## interstitial H near the interface of amorphous Al2O3 on β-Ga2O3(-201), 4.7 Å into the amorphous Al2O3 from interface 1, bonded to 1 O at charge +1, bonded to 2 Al at charge -1
DFT-r2SCAN results
remark: one site in one model; its depth differs with its charge; the same calculation in HSE06 missed its lab check
effective correlation energy U_eff at charge state 0: -3.06 eV

## the gas-phase reaction Hf(N(CH3)2)3Cp + cyclo[NHSiH2NHSiH2] → Hf(NHSiH2NHSiH2N(CH3)2)(N(CH3)2)2Cp, second reactant: a molecular model of a silazane ring of two Si; surface modeled: silicon nitride
ωB97X-D3(BJ) results
remark: a structure keeps a stray imaginary mode
d(Si–N) of the reacting bond in the second reactant: 1.73 angstrom
Mayer bond order in reactant 2 of the Si–N bond involved in the reaction: 1.05
Hirshfeld charge of the reacting Si atom in the second reactant: 0.42 e